First-principles data

HSE06 gives a (101) film of Ti3MoCo2 (about 9 Å thick ({310} on the underlying cubic axes)) an E_vac − EF of 4.0 eV.
HISS gives a (11-20) slab of Mg4PtSi2 (R-3m, No. 166) (11.0 Å thick film) an E_vac − EF of 4.0 eV.
r2SCAN predicts that the (100) surface of SrRhGa3 (I4mm) (6.5 Å film) has an E_vac − EF of 3.6 eV.
PBEsol predicts that the neutral Ti vacancy (V_Ti) in a sheet of ZrTi2Sn2Se10 (supercell size: 30 atoms) (remark: doubtful) has an E_vac − EF of 5.6 eV.
SG4 gives a (100) slab of HfZrMo (I4mm, No. 107) (8.4 Å thick film) an E_vac − EF of 3.3 eV.
r2SCAN predicts that a slab cut parallel to the (110) plane of Ti2NbSb (thickness ≈ 10 Å, indices referred to the ordered cell, P substituted for the outermost Sb) has an E_vac − EF of 4.0 eV.
HISS gives a (110) slab of CrRu2Zn (P4/mmm, No. 123) (8.1 Å thick film) an E_vac − EF of 4.7 eV.
r2SCAN predicts that a (100) film of Sr2IrO3 (about 7 Å thick (on the ordered crystal's own axes), with Co for the outermost Ir) (remark: doubtful) has an E_vac − EF of 2.8 eV.
HSE06 predicts that the (010) surface of NiCu4Al2 (Cm) (7.1 Å film) has an E_vac − EF of 4.5 eV.
HISS gives a (11-20) film of AgCu2 (about 8 Å thick ({211} on the underlying cubic axes)) an E_vac − EF of 4.3 eV.
LDA gives a (11-20) slab of ZnInF6 (R-3, No. 148) (10.5 Å thick film) an E_vac − EF of 10.2 eV.
BEEF-vdW predicts that a (010) slab of Ru3CoNi2 (Cm, No. 8) (3.9 Å thick film) has an E_vac − EF of 4.6 eV.
r²SCAN+SOC gives the (001) surface of YPt4Ge (Pmma) (6.8 Å film) an E_vac − EF of 3.6 eV.
LDA predicts that a slab cut parallel to the (101) plane of Pt4Ag (thickness ≈ 10 Å, indexed as {531} in the underlying cubic cell) has an E_vac − EF of 5.5 eV.
SCAN+rVV10 predicts that a (100) slab of ScSbTe (I4/mmm, No. 139) (10.3 Å thick film) (remark: doubtful) has an E_vac − EF of 4.7 eV.
PBEsol predicts that a (100) slab of TbScGe (I4/mmm, No. 139) (8.4 Å thick film) has an E_vac − EF of 3.3 eV.
mBEEF gives a (100) slab of ZrMnPt2 (I4/mmm, No. 139) (6.0 Å thick film) an E_vac − EF of 4.2 eV.
PBEsol gives the (010) surface of TiRu3P2 (Pmc21) (6.8 Å film) an E_vac − EF of 3.9 eV.
HSE06 gives a (11-20) slab of Rh2Sn3 (P6_3/mmc, No. 194) (4.2 Å thick film) an E_vac − EF of 4.5 eV.
HISS predicts that a (110) slab of Nb3Ag2 (I4/mmm, No. 139) (7.1 Å thick film) has an E_vac − EF of 4.5 eV.
PBEsol gives a (11-20) slab of RuRh2Co (R-3m, No. 166) (4.0 Å thick film) an E_vac − EF of 4.5 eV.
r²SCAN+SOC gives a (110) slab of RuPdGa2 (P4/mmm, No. 123) (10.8 Å thick film) an E_vac − EF of 4.8 eV.
HSE06 gives a (100) slab of VMo (Pmmn, No. 59) (9.2 Å thick film) an E_vac − EF of 4.1 eV.
vdW-DF3-opt2 gives a (0001) slab of YGa3 (R-3m, No. 166) (9.2 Å thick film) an E_vac − EF of 3.8 eV.